Q: What does binary-encounter-Bethe (BEB) theory on Hartree-Fock orbitals with an ωB97M-V threshold give for gaseous Co(SiCl3) (name: (trichlorosilyl)cobalt) (remark: not checked against measurements; Hartree-Fock's electronic state may differ from DFT's)?
A: The electron-impact ionization rate coefficient (Maxwellian electrons, kT = 2 eV) is 4.7e-16 m³/s, the electron-impact ionization rate coefficient (Maxwellian electrons, kT = 3 eV) is 3.7e-15 m³/s, the electron-impact ionization rate coefficient (Maxwellian electrons, kT = 5 eV) is 2.3e-14 m³/s and the electron-impact ionization rate coefficient (Maxwellian electrons, kT = 10 eV) is 1.2e-13 m³/s.

Task: estimate the r2SCAN with HSE06 band edges result for a Mo interstitial defect in cubic Dy$_2$O$_3$ [Ia$\bar{3}$] (remark: a lower state may be missing; less sure for a partly filled d or f shell; an unsure finite-size correction; the host's gap may be too narrow).
Answer: transition level above valence band (+6/+5) 0.90 eV, transition level below conduction band (+6/+5) 4.55 eV, transition level above valence band (+3/+2) 2.92 eV and transition level below conduction band (+3/+2) 2.54 eV

Q: What does HSE give for interstitial F in zinc-blende SiGe [F-43m] (an ordered alloy, charge 0, spin 1/2, about Cs symmetry, nucleus: Ge with 4 Si at 2.38 to 2.41 Å, 3.27 Å from the atom with the most spin, mean of 2 alike) (remark: this charge is never the stable one)?
A: The net spin on the atom (in its Voronoi cell) is 0.016 electrons, the net s spin on the atom (in its PAW sphere) is 0.004 electrons, the net p spin on the atom (in its PAW sphere) is -0.004 electrons and the net d spin on the atom (in its PAW sphere) is 0.004 electrons.

Task: estimate the r2SCAN+rVV10 result for the reaction O-H* + Hf(NMe2)4 → O-Hf(NMe2)3* + HNMe2 (Hf(NMe2)4 = tetrakis(dimethylamido)hafnium) at a full inhibitor layer of trichloro(propyl)silane (bound by Si(nPr)Cl3 + H* → SiC3H7Cl2* + HCl; 2.5 per nm²) on amorphous HfO$_2$ surface bearing 6.7 OH groups per nm² (lateral cell area: 1.19 nm²) (remark: a surface atom is drawn up, over an unknown barrier; an unconfirmed saddle; one patch of a glass that a learned potential made).
Answer: Bader charge of the reacting O atom at the transition state -1.33 e, Bader charge of the reacting H atom at the transition state 0.62 e, Bader charge of the reacting Hf atom at the transition state 2.49 e and Bader charge of the reacting N atom at the transition state -1.25 e

Q: What does r2SCAN + Boltzmann transport with a constant mean free path give for cubic SnHf [P2$_1$3] (r2SCAN-relaxed structure) (remark: this method missed its lab check; the lattice has imaginary phonons at 295 K in one or more functionals)?
A: The ordinary weak-field Hall coefficient at 295 K (negative if electron-like) is 1.95 ×10⁻¹⁰ m³/C.

Q: What does HSE06-D3(BJ)//r2SCAN+rVV10 give for the reaction AlCl3(g) → AlCl2* + Cl* (dissociative adsorption) at the two atoms of one dimer (bare Si and bare Si) on 2×1-reconstructed Si(001) with all other surface sites terminated by H (periodic cell with a 2.36 nm² cross section) (remark: r2SCAN+rVV10 missed its lab check on barriers; the saddle may be that of another motion)?
A: The activation barrier (from the adsorbed state) is 0.17 eV, the transition-state energy (relative to the separated reactants) is -2.33 eV and the reverse barrier is 0.02 eV.

Task: estimate the r2SCAN-D4//ωB97X-D3(BJ) result for the gas-phase dissociative ionization e⁻ + B(CH2Ph)Cl2 → BCl2 + CH2Ph⁺ + 2 e⁻ (remark: not checked against measurements).
Answer: thermochemical threshold energy at 0 K 10.90 eV

Task: estimate the r2SCAN+rVV10 result for single Zr atom on S-deficient freestanding monolayer 1T-HfS$_2$, with a closest pair of S atoms removed from the top and bottom surfaces (at the site where it adsorbs).
Answer: Bader charge of Zr 1.36 e, Hirshfeld moment of Zr 0.06 μB, net spin moment 2 μB, shortest Zr-S distance 2.42 Å and shortest Zr-Hf distance 3.10 Å